DFT results

Within r²SCAN, Zr diffusion in the Rh bulk (remark: this method missed its lab check) is found to have an E(substitutional Zr) − E(most stable Zr state there) of 0.00 eV and an E(Zr_Rh + V_Rh pair) − E(most stable Zr state there) of 1.65 eV.
Within r²SCAN, diffusive transport of Zr in a bulk bcc Mo matrix (remark: this method missed its lab check) is found to have an E(substitutional Zr) − E(most stable Zr state there) of 0.00 eV and an E(Zr_Mo + V_Mo pair) − E(most stable Zr state there) of 2.87 eV.
volume diffusion of Zr in fcc Al was studied in PBEsol (remark: the same calculation in r2SCAN missed its lab check), where its E(substitutional Zr) − E(most stable Zr state there) equals 0.00 eV and its E(Zr_Al + V_Al pair) − E(most stable Zr state there) equals 0.65 eV.